r2SCAN run on Zr3GeN (100) in Cmcm, top layer Zr3GeN, then Zr3GeN finished: azimuthally averaged tensile surface stress = 1.2 N/m
r2SCAN+rVV10 run on Ag2CdGeTe2Se2 (100) in C2, top layer a half layer of Ag, then Te finished: azimuthally averaged tensile surface stress = 0.3 N/m
r2SCAN run on hcp Dy in P63/mmc, (0001) surface, ending in Dy over Dy finished: azimuthally averaged tensile surface stress = 0.9 N/m
r2SCAN run on CaZrRuO6 in P-31c, (10-12) surface, ending in O over O and O finished: azimuthally averaged tensile surface stress = 0.0 N/m
r2SCAN run on A15 V3Al (100), top layer a half layer of V, then V2Al finished: azimuthally averaged tensile surface stress = 1.4 N/m
r2SCAN run on Ru7IrO16 in Immm, (010) surface, ending in 4 O over Ru7IrO8 finished: azimuthally averaged tensile surface stress = 1.3 N/m
r2SCAN run on YPdZn (210) in Pnma, top layer Pd, then Y finished: azimuthally averaged tensile surface stress = 0.9 N/m
r2SCAN+rVV10 run on Mn2TaS6 in C2/m, (20-3) surface, ending in S (out of TaS2) over S (out of MnS2), MnS (out of MnS2), TaS (out of TaS2) and S finished: azimuthally averaged tensile surface stress = 0.3 N/m
r2SCAN run on FeCo3Ga2 (100) in P4/mmm, top layer a half layer of FeGa2, then 3 Co finished: azimuthally averaged tensile surface stress = 2.2 N/m
r2SCAN run on NdNiGa2 (010) in Cmmm, top layer Ga, then Nd finished: azimuthally averaged tensile surface stress = 1.2 N/m
r2SCAN run on CaPb3 (111) in Pm-3m, top layer CaPb3, then CaPb3 finished: azimuthally averaged tensile surface stress = 0.7 N/m
r2SCAN run on Au3SnP7 (001) in P21/m, top layer 3 Au, then 3 P finished: azimuthally averaged tensile surface stress = -0.4 N/m
r2SCAN run on Sr3Ni4Ge4 (017) in Immm, top layer Ni, then Ni and Ge finished: azimuthally averaged tensile surface stress = 0.2 N/m
r2SCAN+U run on MnV2O6 in C2/c, (010) surface, ending in 2 O over MnV2 finished: azimuthally averaged tensile surface stress = -0.7 N/m
r2SCAN run on epsilon-Fe2N (11-21) in P-31m, top layer a half layer of N, then 3 Fe finished: azimuthally averaged tensile surface stress = 2.2 N/m
r2SCAN run on Ni2NbSn (110) in Fm-3m, top layer Ni2NbSn, then Ni2NbSn finished: azimuthally averaged tensile surface stress = 3.6 N/m
r2SCAN run on ZrCoP in Pnma, (100) surface, ending in Zr over Co finished: azimuthally averaged tensile surface stress = 0.5 N/m
r2SCAN run on Ta3As in C2/c, (20-1) surface, ending in Ta over As finished: azimuthally averaged tensile surface stress = 3.5 N/m
r2SCAN run on Pd4B (11-1) in C2/c, top layer Pd, then Pd, Pd and PdB finished: azimuthally averaged tensile surface stress = 1.6 N/m
r2SCAN run on Ni2MnGa in I4/mmm, (112) surface, ending in Ni2MnGa over Ni2MnGa finished: azimuthally averaged tensile surface stress = 2.8 N/m
r2SCAN run on LaRh in Cmcm, (001) surface, ending in LaRh over LaRh finished: azimuthally averaged tensile surface stress = 1.3 N/m
r2SCAN run on Sr3Cr2O8 (01-15) in R-3m, top layer O, then 2 O finished: azimuthally averaged tensile surface stress = 0.9 N/m
r2SCAN run on La3Ga2Sn3 (111) in Cmcm, top layer La, then La and Ga finished: azimuthally averaged tensile surface stress = 0.7 N/m
r2SCAN+rVV10 run on Tl2PbGeS4 in P21/c, (100) surface, ending in Tl over S finished: azimuthally averaged tensile surface stress = 0.2 N/m
r2SCAN run on SrSc4O6 (130) in Cmcm, top layer Sr, then a half layer of O and 2 O finished: azimuthally averaged tensile surface stress = 2.4 N/m
r2SCAN run on YCuAgIn in F-43m, (110) surface, ending in YCuAgIn over YCuAgIn finished: azimuthally averaged tensile surface stress = 1.7 N/m
r2SCAN+rVV10 run on BaBi3 (111) in Pm-3m, top layer BaBi3, then BaBi3 finished: azimuthally averaged tensile surface stress = 0.0 N/m
r2SCAN+rVV10 run on Cs4TlSbCl12 (112) in I41/amd, top layer Cs2Cl6, then TlSb finished: azimuthally averaged tensile surface stress = 0.0 N/m
r2SCAN run on EuCo2As2 in I4/mmm, (103) surface, ending in Co over As finished: azimuthally averaged tensile surface stress = 0.3 N/m
r2SCAN+rVV10 run on ordered Cd0.5Zn0.5Te (001) in P-4m2, top layer a half layer of Zn, then Te finished: azimuthally averaged tensile surface stress = 0.0 N/m
r2SCAN run on LaMgFe2Al7 in Pbam, (100) surface, ending in Al over Mg finished: azimuthally averaged tensile surface stress = 0.7 N/m
r2SCAN run on ZrGe2 (010) in Cmcm, top layer Ge, then Zr finished: azimuthally averaged tensile surface stress = 1.0 N/m